Calculated properties

crystal, space group, case, theory, remark, result
hydroxylated (-111) facet of m-HfO2 bearing 2.3 terminal and 2.3 bridging OH groups plus 2.3 adsorbed H2O per nm², -, "C atom (in C8H25N4Sn; bonded to 3 H and N; C-N 1.47 Å; one of 2 alike) of reacted Sn(NMe2)4 (turned into C8H25N4Sn (with H from the slab, on Hf and O)), 0.76 nm⁻² coverage", r2SCAN ΔSCF on r2SCAN+rVV10 geometries, "its lab check passed, but had no case like this; other products may be lower", "C 1s binding energy (referenced to the vacuum level of the adsorbate-free surface, calibrated to one measured line) 290.83 eV"
VN, P-6m2, diffusion of interstitial Na, r2SCAN meta-GGA, not checked against measurements; a structure wasn't relaxed in its final electronic state, activation energy for migration in the [001] direction 0.74 eV; activation energy for migration in three dimensions 0.93 eV; dissolution energy of Na at the rate-limiting saddle point (reference: bulk sodium) 12.14 eV